With PBEsol, we obtain for a neutral O interstitial in NiSi [Pmmn] (32-atom cell) a density of states within about 0.4 eV of the Fermi level of 0.291 states/eV per atom.